r2SCAN+rVV10 predicts that the rhombohedral KTe2Zr(01-12) surface in R-3m, no. 166 has a work function φ of 3.66 eV. r2SCAN+rVV10 predicts that the (001) surface of Hf2P3S in P4/nmm has a work function φ of 4.48 eV. r2SCAN+rVV10 gives the cubic PdSr(211) surface in Pm-3m, no. 221 a work function φ of 2.75 eV. DFT (PBE) predicts that the (211) surface of B2 ScZn in Pm-3m has a work function φ of 3.49 eV. r2SCAN+rVV10 predicts that the orthorhombic CuFe2S6(001) surface in P2_12_12, no. 18 (spin-unpolarized) has a work function φ of 5.28 eV. DFT (PBE) predicts that the (110) surface of CaPb3 in Pm-3m has a work function φ of 3.58 eV. DFT (PBE) predicts that the (11-21) surface of YSi2 in P6/mmm has a work function φ of 3.98 eV. Experiment gives YSi2 (phase not stated) a work function of 3 eV. DFT (r2SCAN) predicts that the rhombohedral Er3Pt2(0001) surface in R-3, no. 148 has a work function φ of 3.40 eV. DFT (PBE) gives the orthorhombic GeLu(001) surface in Cmcm, no. 63 a work function φ of 3.46 eV. DFT (r2SCAN) gives the (112) surface of TiIrPt2 in P4/nmm a work function φ of 5.12 eV. DFT (r2SCAN) gives the tetragonal Si2Th3(110) surface in P4/mbm, no. 127 a work function φ of 2.96 eV. DFT (r2SCAN) gives the NaCl-type HV(210) surface a work function φ of 3.71 eV. DFT (r2SCAN) gives the hexagonal BaPdZn(0001) surface in P6_3/mmc, no. 194 a work function φ of 1.94 eV. DFT (r2SCAN) gives the (0001) surface of alpha-Ti in P63/mmc a work function φ of 4.52 eV. In experiments on it, the work function is 4.45 eV (hcp, (0001) face). r2SCAN+rVV10 predicts that the orthorhombic GeLaPd2(101) surface in Pnma, no. 62 has a work function φ of 2.99 eV. r2SCAN+rVV10 gives the trigonal LiS2Sn(11-22) surface in P-3m1, no. 164 a work function φ of 4.43 eV.